| Compound | System | Theory | Remark | Result |
|---|---|---|---|---|
| surface reaction CNH2(ads) → CNH(ads) + H(ads) on C49-TiSi2(021) with Si termination (lattice parameters a < c < b) | - | rev-vdW-DF2 | - | nitrogen-hydrogen distance in the activated complex (bond being broken) 1.56 angstrom; imaginary frequency of the transition state (magnitude, rigid slab) 747 cm-1; net QTAIM charge on the adsorbate in the transition state -1.49 e; ZPE correction to the forward barrier -0.23 eV |
| surface decomposition of CHNH* to HCN* + H* on the Al termination of Al3Ti(110) | - | rev-vdW-DF2 | - | nitrogen-hydrogen distance in the activated complex (bond being broken) 1.57 angstrom; imaginary frequency of the transition state (magnitude, rigid slab) 925 cm-1; ZPE correction to the forward barrier -0.22 eV |
| reaction Ti(NH2)CpCl* → TiCp(NH)Cl* + H* on N/Ti-terminated TiN(100) | - | rev-vdW-DF2 | - | nitrogen-hydrogen distance in the activated complex (bond being broken) 1.39 angstrom; imaginary frequency of the transition state (magnitude, rigid slab) 1432 cm-1; net QTAIM charge on the adsorbate in the transition state -0.08 e; ZPE correction to the forward barrier -0.15 eV |
| the reaction CHNH2* → CHNH* + H* on Al-terminated Al3Ta(110) | - | rev-vdW-DF2 | - | nitrogen-hydrogen distance in the activated complex (bond being broken) 1.64 angstrom; imaginary frequency of the transition state (magnitude, rigid slab) 1129 cm-1; net QTAIM charge on the adsorbate in the transition state -1.82 e; ZPE correction to the forward barrier -0.23 eV |
| the reaction Me-amd* + N2H4* → HMe-amd* + NH2NH* on Ru(10-15) | HMe-amd: N,N'-dimethylacetamidine, Me-amd: N,N'-dimethylacetamidinate | rev-vdW-DF2 | - | nitrogen-hydrogen distance in the activated complex (bond being broken) 1.20 angstrom; length of the forming N-H bond in the transition state 1.44 angstrom; imaginary frequency of the transition state (magnitude, rigid slab) 583 cm-1; net QTAIM charge on the adsorbate in the transition state -0.62 e; ZPE correction to the forward barrier -0.13 eV |
| surface step NH3* + Br* → NH2* + HBr* on the Al/Sc-terminated (111) face of Al3Sc | - | rev-vdW-DF2 | - | nitrogen-hydrogen distance in the activated complex (bond being broken) 1.80 angstrom; length of the forming H-Br bond in the transition state 1.53 angstrom; imaginary frequency of the transition state (magnitude, rigid slab) 163 cm-1; net QTAIM charge on the adsorbate in the transition state -0.86 e; ZPE correction to the forward barrier -0.15 eV |
| the reaction Mo(NH)Br2* → Mo(HBr)NBr* on Mo/N-terminated β-Mo2N(001) | - | rev-vdW-DF2 | - | nitrogen-hydrogen distance in the activated complex (bond being broken) 3.10 angstrom; length of the forming Br-H bond in the transition state 1.45 angstrom; imaginary frequency of the transition state (magnitude, rigid slab) 123 cm-1; net QTAIM charge on the adsorbate in the transition state -0.50 e; ZPE correction to the forward barrier -0.14 eV |
| H transfer from adsorbed N2H4 to adsorbed acac, giving Hacac* + NH2NH*, on Ni(111) | Hacac: acetylacetone (enol), acac: acetylacetonate | rev-vdW-DF2 | - | nitrogen-hydrogen distance in the activated complex (bond being broken) 1.51 angstrom; length of the forming O-H bond in the transition state 1.10 angstrom; imaginary frequency of the transition state (magnitude, rigid slab) 136 cm-1; net QTAIM charge on the adsorbate in the transition state -0.90 e; ZPE correction to the forward barrier -0.11 eV |
| dissociation of adsorbed CHNH2 into adsorbed CHNH and H on Rh(111) | - | rev-vdW-DF2 | - | nitrogen-hydrogen distance in the activated complex (bond being broken) 1.47 angstrom; imaginary frequency of the transition state (magnitude, rigid slab) 1211 cm-1; net QTAIM charge on the adsorbate in the transition state -0.17 e; ZPE correction to the forward barrier -0.25 eV |
| dissociation of adsorbed NH3 into adsorbed NH2 and H on Mo(110) | - | rev-vdW-DF2 | - | nitrogen-hydrogen distance in the activated complex (bond being broken) 1.33 angstrom; imaginary frequency of the transition state (magnitude, rigid slab) 1286 cm-1; net QTAIM charge on the adsorbate in the transition state -0.31 e; ZPE correction to the forward barrier -0.18 eV |
| surface decomposition of CH3NH2* to CH3NH* + H* on the Si termination of CoSi2(111) | - | rev-vdW-DF2 | - | nitrogen-hydrogen distance in the activated complex (bond being broken) 1.51 angstrom; imaginary frequency of the transition state (magnitude, rigid slab) 1092 cm-1; net QTAIM charge on the adsorbate in the transition state -0.45 e; ZPE correction to the forward barrier -0.24 eV |
| surface decomposition of (CH3)3CNH2* to (CH3)3CNH* + H* on the Si termination of TaSi2(10-12) | - | rev-vdW-DF2 | - | nitrogen-hydrogen distance in the activated complex (bond being broken) 1.52 angstrom; imaginary frequency of the transition state (magnitude, rigid slab) 1164 cm-1; net QTAIM charge on the adsorbate in the transition state -0.64 e; ZPE correction to the forward barrier -0.23 eV |
| the reaction CHNH* → HCN* + H* on Ni/Si-terminated NiSi(010) (axes b < a < c) | - | rev-vdW-DF2 | - | nitrogen-hydrogen distance in the activated complex (bond being broken) 1.45 angstrom; imaginary frequency of the transition state (magnitude, rigid slab) 1380 cm-1; net QTAIM charge on the adsorbate in the transition state -1.52 e; ZPE correction to the forward barrier -0.19 eV |
| surface reaction CH3NH_ads → CH3N_ads + H_ads on Ti5Si3(0001), Si/Ti termination | - | rev-vdW-DF2 | the program warned about an electronic state | nitrogen-hydrogen distance in the activated complex (bond being broken) 1.33 angstrom; imaginary frequency of the transition state (magnitude, rigid slab) 1281 cm-1; net QTAIM charge on the adsorbate in the transition state -0.98 e; ZPE correction to the forward barrier -0.18 eV |
| surface reaction CH3NH_ads → CH3N_ads + H_ads on NiAl(110), Al/Ni termination | - | rev-vdW-DF2 | - | nitrogen-hydrogen distance in the activated complex (bond being broken) 1.40 angstrom; imaginary frequency of the transition state (magnitude, rigid slab) 1093 cm-1; net QTAIM charge on the adsorbate in the transition state -1.12 e; ZPE correction to the forward barrier -0.21 eV |
| surface decomposition of CHNH* to HCN* + H* on the Si termination of Mo5Si3(110) | - | rev-vdW-DF2 | - | nitrogen-hydrogen distance in the activated complex (bond being broken) 1.58 angstrom; imaginary frequency of the transition state (magnitude, rigid slab) 1137 cm-1; net QTAIM charge on the adsorbate in the transition state -1.43 e; ZPE correction to the forward barrier -0.22 eV |